Simulation summary

| Compound | Symmetry | Functional | Remark | Heat of formation [eV per atom] |
|---|---|---|---|---|
| ordered Ga0.2Al0.8Sb | #119 | PET-MAD-S 1.6 (machine-learned potential) | - | -0.26 |
| Pt3SSe2Te3 | Cm | rev-vdW-DF2 | doubtful: it includes the strain energy of another functional's geometry | -0.32 |